{"compound": "Co3NiPtCu", "space_group": "C2", "system": "transition: Curie", "method": "PBE linear response, mean field", "mean-field Curie temperature by linear response [K]": 1365}
{"compound": "EuCuSF", "space_group": "P4/nmm", "method": "r2SCAN", "shear modulus [GPa]": 37, "Young's modulus [GPa]": 97}